* zinc(II) selenide, (001) biaxial strain, ε = -1%: GGA-PBE strain-induced change in total energy 1.304 meV atom⁻¹
* hafnium titanate [C2/m, No. 12], biaxially strained by +2.4% in the (001) plane, cell otherwise fixed: GGA-PBEsol (remark: doubtful) strain-induced change in total energy 17.62 meV atom⁻¹